compound	space group	case	method	remark	log₁₀ cv for 50% B trapping at 100 °C (cv in vacancies per host atom)	log₁₀ cv for 50% B trapping at 400 °C (cv in vacancies per host atom)	log₁₀ cv for 50% B trapping at 800 °C (cv in vacancies per host atom)
Al2Au	Fm-3m, #225	V_Au–B complex	DFT-r2SCAN	not checked against measurements; the lowest interstitial has a host atom off its site, which may take a high barrier to reach	-51.9	-28.6	-17.8
Al2Pt	Fm-3m, #225	V_Al–B complex	DFT-r2SCAN	not checked against measurements; the lowest interstitial has a host atom off its site, which may take a high barrier to reach; in the undisturbed crystal it would dissolve less, bind to vacancies much more strongly and perhaps move faster	-14.8	-8.4	-5.4
AlTi2N	P63/mmc, #194	V_Al–B complex	PBEsol on rescaled r2SCAN geometries	not checked against measurements	-28.8	-16.8	-11.3
CoSi2	Fm-3m, #225	V_Co–B complex	PBEsol on rescaled r2SCAN geometries	not checked against measurements; the lowest interstitial has a host atom off its site, which may take a high barrier to reach; in the undisturbed crystal it would dissolve less, bind to vacancies much more strongly and perhaps move faster	-17.9	-9.8	-6.0
V	Im-3m, #229	one boron atom captured by a single vacancy	DFT-r2SCAN	not checked against measurements; run without spin, though r2SCAN would give the crystal moments	-32.1	-18.0	-11.5
NbSi2	P6222	B trapped at a vacancy of Nb	r2SCAN+rVV10 on rescaled r2SCAN geometries	not checked against measurements	-9.1	-5.5	-3.8